Calculated properties

LDA on r2SCAN+rVV10 geometries gives a free-standing (010) film of 6 cation layers cut from polar orthorhombic (Pca21) ZrO2 (polar axis c, 2×1 cell, bare, doped with 2 N for O and 1 O vacancy per 54 Å² cell, dopants in the outermost cation layer) (remark: the same calculation in r2SCAN+rVV10 missed its lab check; includes a rearrangement of a face with the dopants in the middle) a segregation energy from the film's middle (negative if favorable) of -0.125 eV per N.